[MS0] Zr3TiSb2As2 (No. 187), ordering with P3m1 symmetry, 15% of pairs unlike (remark: doubtful: a label or description may not fit the structure that was computed): near-Fermi-level density of states (DOS, window half-width ≈ 0.4 eV) = 0.358 states/eV per atom
[hybrid DFT (HSE06)] ZnSiSe (No. 156): calculated energy gap = 0.00 eV
[MS0] Cs2LiVI6 (P-3m1): near-Fermi-level density of states (DOS, window half-width ≈ 0.2 eV) = 0.506 states/eV per atom, spin polarisation of the electronic states near the Fermi level = 99.96 %, largest local magnetic moment (spin contribution) = 2.028 μB
[DFT (r2SCAN)] TaPd (No. 129), uniaxially strained by +1% along [100]: unit-cell parameter c = 6.061 Å, density ρ = 14.49 g/cm^3, average nearest-neighbor distance ⟨d_NN⟩ = 2.701 Å, shortest Ta–neighbor distance in the first coordination shell = 2.701 Å, longest Ta–X distance (X = first-shell neighbor) = 3.324 Å, mean ε_trans = -0.422 %